First-principles data

According to PET-MAD-S 1.6 (machine-learned potential), GaAlSb2 [R3m] (+0.5% biaxial strain in the (0001) plane) has an average volume per atom of 29.5 Å³ per atom.

At the PBEsol level, trigonal zinc manganese telluride ZnMnTe2 [P-3m1] (remark: not the ground state) shows an average volume per atom of 22.8 Å³ per atom.

According to LDA, tetragonal strontium calcium ruthenium oxide SrCaRu2O6 [I-42m] (-1% uniaxial strain along [100]) has an average volume per atom of 11.2 Å³ per atom.

According to PBE, tetragonal Ti-Ru-Ir-Al compound TiRuIrAl [P4mm] (+2% uniaxial strain along [110]) has an average volume per atom of 14.4 Å³ per atom.